Within scalar-relativistic ωB97M-V, an isolated system of one neutral nitrogen atom and one neutral argon atom (energies in the center-of-mass system, classical scattering by the repulsive branch of the lowest state identified) (remark: not checked against measurements) is found to have an elastic momentum-transfer cross section Q_m at 100 eV of 2.06 Å², an elastic momentum-transfer cross section Q_m at 300 eV of 1.18 Å², an elastic momentum-transfer cross section Q_m at 1000 eV of 0.484 Å² and an elastic momentum-transfer cross section Q_m at 3000 eV of 0.189 Å².